cubic Cd3ZnS4 (#215), lattice fixed to that of Cd3ZnSe4 by r2SCAN → Hill-averaged shear modulus GH 21.56 GPa, VRH-averaged elastic modulus E 53.32 GPa, elastic stiffness c11 52.79 GPa, elastic stiffness c12 24.17 GPa, elastic stiffness c44 28.39 GPa
trigonal TiSi2NbC4 (#156), -1.6% biaxial strain parallel to (0001) by PET-OMAD-S (machine-learned potential) → E_strain 7.076 meV per atom, half-trace of the in-plane stress tensor (compression negative) -5.979 GPa
Hf2ZrTiN4 (Cm), -0.8% biaxial strain in the (001) plane by PET-OMat-S (machine-learned potential) → E_strain 2.214 meV per atom, half-trace of the in-plane stress tensor (compression negative) -3.949 GPa
Nd3CoAlS7 (P63) by PBE → formation energy per atom -1.85 eV per atom
tetragonal YAlGa2N4 (#82), uniaxially strained by -0.8% along [001] by PBEsol → electron effective mass m* 0.25 mₑ
monoclinic Ga2Al2SiO8 (#8) by HSE06@PBE → calculated Eg 5.33 eV
hexagonal TaMoN2 (#187) by PBE → average volume per atom 10.6 Å³/atom
monoclinic V5NiO9F3 (#8) by PBE+U → largest atomic spin magnetic moment 1.880 μ_B
tetragonal Sr2MnCoO6 (#123) by PBE → average volume per atom 11.3 Å³/atom
Chevrel-phase Mo6PbS8 by MS2 (remark: doubtful: it includes the strain energy of another functional's geometry) → formation energy per atom -0.71 eV per atom
monoclinic Sn4Se5S3 (#8), +1% biaxial strain parallel to (010) by r2SCAN → average volume per atom 26.3 Å³/atom
Ge2Si3C3Sn2 (R3m) by LAK (remark: doubtful: it includes the strain energy of another functional's geometry) → formation energy per atom 0.53 eV per atom